Compound  Space group  Method  Result
Gd2Sc2Ge2C  I4/mmm  r2SCAN meta-GGA  Vzz at the C nucleus 0.88 ×10²¹ V/m²; quadrupole asymmetry parameter for carbon 0.01
SrYAu2Ge2  P-3m1  r2SCAN meta-GGA  Vzz at the Ge nucleus -5.22 ×10²¹ V/m²; quadrupole asymmetry parameter for germanium 0.00; Ge quadrupolar coupling magnitude 24.7 MHz; highest-frequency Ge NQR line 4.12 MHz
Li6V2OF11  P1  r²SCAN+U  Vzz at the O nucleus -1.08 ×10²¹ V/m²; quadrupole asymmetry parameter for oxygen 0.98; O quadrupolar coupling magnitude 0.669 MHz; highest-frequency O NQR line 0.178 MHz
CaCo2As2  I4/mmm  r2SCAN meta-GGA  Vzz at the Ca nucleus -1.05 ×10²¹ V/m²; quadrupole asymmetry parameter for calcium 0.00; Ca quadrupolar coupling magnitude 1.04 MHz; highest-frequency Ca NQR line 0.222 MHz; Vzz at the Co nucleus -2.48 ×10²¹ V/m²; quadrupole asymmetry parameter for cobalt 0.00
Ni2FeSe4  C2/m  r2SCAN meta-GGA  Vzz at the Ni nucleus 0.91 ×10²¹ V/m²; quadrupole asymmetry parameter for nickel 0.44; Ni quadrupolar coupling magnitude 3.56 MHz; highest-frequency Ni NQR line 1.84 MHz; Vzz at the Fe nucleus -3.53 ×10²¹ V/m²; quadrupole asymmetry parameter for iron 0.40
tetragonal SrCrO3  -  r²SCAN+U  Vzz at the Sr nucleus 1.96 ×10²¹ V/m²; quadrupole asymmetry parameter for strontium 0.00; Sr quadrupolar coupling magnitude 14.5 MHz; highest-frequency Sr NQR line 2.41 MHz; Vzz at the Cr nucleus -3.24 ×10²¹ V/m²; quadrupole asymmetry parameter for chromium 0.00
Fr2CuSb  Cmcm  r²SCAN+rVV10  Vzz at the Sb nucleus -1.14 ×10²¹ V/m²; quadrupole asymmetry parameter for antimony 0.16; Sb quadrupolar coupling magnitude 14.9 MHz; highest-frequency Sb NQR line 4.45 MHz
Sr2RhSnO6  P21/c  r2SCAN meta-GGA  Vzz at the Sr nucleus 4.77 ×10²¹ V/m²; quadrupole asymmetry parameter for strontium 0.88; Sr quadrupolar coupling magnitude 35.1 MHz; highest-frequency Sr NQR line 5.47 MHz; Vzz at the Rh nucleus -15.5 ×10²¹ V/m²; quadrupole asymmetry parameter for rhodium 0.48